Computed values

With HSE06 on r2SCAN geometries, we obtain for an O atom (bonded to 3 In and 1 Zn; 3.40 Å from the defect) at an O vacancy (charge 0; the missing O was bonded to 3 In and 1 Ga; nearest metals In at 1.7 Å, Ga at 1.8 Å, In at 2.4 Å, In at 2.6 Å and Zn at 3.3 Å) in amorphous InGaZnO4 of low density (5.53 g/cm³) (remark: such values missed their lab check; a learned potential made the glass) a NQCC C_Q for ¹⁷O of -1.54 MHz.